Formula  Case  Theory  Remark  Bond length C-H [Å]  Bond length C-In [Å]  Height above the adsorbate-free surface's top heavy atom [Å]
dehydrated amorphous SiO2 surface exposing strained silicon atoms and bearing 1.4 free OH groups per square nanometer  C atom (in C2H6In; bonded to 3 H and In; one of 2 alike) of reacted InMe3 (split into C2H6In (on O) and CH3 (on Si)), coverage 0.69 per nm²  r2SCAN+rVV10  one small patch, and a learned potential made the glass; the surface is metastable, as it has a lower form; other products may be lower  1.09  2.13  0.6